First-principles data

* cubic AlAs (F-43m), silicon on the aluminum sublattice at the As-core 90° Shockley partial dislocation, Burgers vector 1/6⟨112⟩, line along ⟨110⟩, glide plane (111), core structure: glide set, with the double-period reconstruction, one defect per 16.1 Å of line: r2SCAN d_NN(Si), bulk, q = +1 2.39 Å, Löwdin atomic charge on Si in the bulk (q = +1) 0.41 e